DFT results

Formula & Symmetry & Case & Method & Remark & Result \\
\hline
intermetallic Pd$_3$AgCu$_2$ & P$\bar{3}$m1 & neutral missing Ag atom ($\mathrm{v_{Ag}}$), 54-atom supercell, referenced to the pure elements & PET-MAD-S 1.6 (machine-learned potential) & - & formation energy 0.86 eV \\
InGa$_2$Al$_3$Sb$_6$ (indium gallium aluminum antimonide) & Pm & Pb dopant on a Ga site ($\mathrm{Pb_{Ga}}$) (site 1 of 2), 1 out of 8 & DFT-PBEsol & doubtful & substitution energy 1.07 eV \\